Computed values

According to DD-PBE0 on HSE06 geometries, P on Si's site next to a vacancy of Si in 3C-SiC (space group F-43m) (3C polytype, charge -1, spin 1, about Cs symmetry) has a net unpaired spin on all carbon atoms combined of 1.90 electrons, a net unpaired spin on all phosphorus atoms combined of 0.00 electrons and a net unpaired spin on all silicon atoms combined of 0.10 electrons.